DFT results

Q: What does HSE06 give for AgPbO2 in C2/m?
A: The calculated E$_{gap}$ is 1.19 eV.